Simulation summary

r²SCAN+rVV10 gives the (10-14) surface of Ca2Pd3Ge in R-3m a γ_surf of 1.27 J/m^2.

the study of a defect in HSE06 (with r²SCAN+rVV10's lattice and size correction) gives tantalum on the bismuth site in SrBi2O4 in C2/m, #12 a donor ionisation energy EC − ED calculated with HSE06 of 1.25 eV and a HSE06 energy separation between the deepest defect level and the nearest band edge of 1.25 eV.